DFT results

Crystal & Space group & Case & Functional & Electron work function [eV] & experimental value \\
\hline
NiAs-type MoN & P6$_3$/mmc & (10$\bar{1}$0) facet, t$_{film}$ = 10.0 Å & optB88-vdW & 4.52 & MoN (phase not stated): work function 5.33 eV (capacitor top electrode material) \\